Simulation summary

HfZrO4 (space group Pc), Zn on Hf's site, net spin 0 μB at charge 0 and 1 μB at charge -1 by HISS (remark: a lower electronic state was found; one charge is never the lowest (negative U); such values missed their lab check) → E_rel (q = 0, from the q = -1 geometry) 3.68 eV
alpha-aluminum(III) oxide, Te substituting for O (TeO), total spin moment of 0 μB in the +2 charge state and 1 μB in the +1 charge state by r2SCAN meta-GGA (remark: such values missed their lab check) → E_rel (q = +2, from the q = +1 geometry) 1.54 eV, SHR in charge state +2, from the geometry of charge state +1 29, effective phonon energy ħΩ in charge state +2, along the +2/+1 configuration coordinate 45 meV, E_rel (q = +1, from the q = +2 geometry) 1.76 eV, SHR in charge state +1, from the geometry of charge state +2 37, effective phonon energy ħΩ in charge state +1, along the +2/+1 configuration coordinate 40 meV